Calculated properties

single gas-phase pair of neutral Ta atoms, lowest electronic state found, relative to the separated-atom limit by scalar-relativistic ωB97M-V (remark: not checked against measurements; lacks spin-orbit coupling, which matters here) → pair potential V(r) at r = 1.8 Å 1.098 eV, pair potential V(r) at r = 2 Å -1.575 eV
one Ni atom on free-standing monolayer 1H-MoSe2 with two neighbouring empty Se columns by RPBE on r²SCAN+rVV10 geometries (remark: the same calculation in r2SCAN+rVV10 missed its lab check) → E_bind at the most favourable binding site, free-atom reference, positive when bound 3.75 eV, transition-state energy for penetration relative to the free atom -3.33 eV, energy at the most stable site relative to an adatom on the pristine sheet -1.49 eV, transition-state energy of through-layer migration, adatom on the pristine layer as reference -1.07 eV
amorphous mixed oxide of indium, gallium and zinc in the atomic proportions 5:1:3, In atom (bonded to 6 O at 2.11 to 2.37 Å), defect-free, melt-quenched sample 1 by r²SCAN with semicore states (remark: such values missed their lab check, which had only other elements; a learned potential made the glass) → C_Q(¹¹⁵In) 253 MHz
adsorbed BH3 on Rh(111) with preadsorbed Cl at 4.0 atoms/nm², slab area 1.01 × 10⁻¹⁴ cm² per cell by optB88-vdW//rev-vdW-DF2 (remark: the same calculation in rev-vdW-DF2 missed its lab check on clean surfaces) → adsorption energy E_ads (negative = bound) -2.17 eV, adsorption energy relative to that on the clean surface (positive = destabilized) 0.28 eV
α-quartz SiO2, Te-on-O substitution (Te_O), M_tot = 1 μ_B at q = +3, M_tot = 2 μ_B at q = +2 by HISS (remark: it has rearranged away from the named sites; an unsure charge correction; this method missed its lab check) → (2+/3+) triple donor level above the valence band 1.21 eV, (2+/3+) triple donor level below the conduction band 7.76 eV
tetragonal (P42/nmc) ZrO2 with Sc on 6.25% of the cation sites and compensating vacancies on 1.56% of the O sites, clamped to the polar phase's (111) plane at -1% biaxial strain, in its own lowest orientation, one quasi-random Zr30Sc2O63 cell by r2SCAN meta-GGA (remark: not checked against measurements) → shortest pseudocubic lattice parameter 5.082 angstrom, intermediate pseudo-cubic cell parameter 5.087 angstrom, pseudocubic long-axis length 5.204 angstrom
amorphous InGaZnO4, O atom (neighbours Ga at 1.86 Å (which has 3 O), Ga at 1.86 Å (4 O), In at 2.33 Å (5 O), Zn at 2.45 Å (5 O); 2.56 Å from the defect) at an O vacancy (charge +1; the missing O was bonded to 2 In and 1 Ga; nearest metals In at 1.7 Å, Ga at 1.9 Å, In at 2.3 Å, Ga at 3.7 Å and Ga at 3.7 Å) by HSE06 on r²SCAN geometries (remark: not checked against measurements; a learned potential made the glass; this form is never the stable one in HSE06) → Fermi contact coupling A_iso of ¹⁷O -56.0 MHz, ¹⁷O HFC tensor principal value of least magnitude -46.9 MHz, oxygen-17 principal hyperfine parameter A of intermediate magnitude -47.1 MHz, largest-magnitude ¹⁷O A-tensor principal component -74.1 MHz
atomic Si adsorbed on Si-terminated tetragonal MoSi2(112) precovered with 12.1 O per nm², slab area 1.24 × 10⁻¹⁴ cm² per cell by rev-vdW-DF2 (remark: the surface itself rearranges; the layer rearranges into a higher form than its reference, and a lower one may exist; the layer has a lower arrangement that the search missed; may include a further rebuilding of the surface) → Bader charge on the adsorbate (net) 0.14 e, ΔWF on adsorption -0.02 eV, top harmonic vibrational frequency of the adsorbed species 504 1/cm